First-principles data

| Compound | Space group | Theory | Field gradient Vzz (Rh) [×10²¹ V/m²] | Field gradient's asymmetry (Rh) | Field gradient Vzz (Ge) [×10²¹ V/m²] | Field gradient's asymmetry (Ge) | Quadrupole coupling size (Ge) [MHz] | Highest NQR line (Ge) [MHz] |
|---|---|---|---|---|---|---|---|---|
| YSc2RhIn3Ge2 | Amm2 | r2SCAN | 3.02 | 0.42 | -7.89 | 0.29 | 37.4 | 6.19 |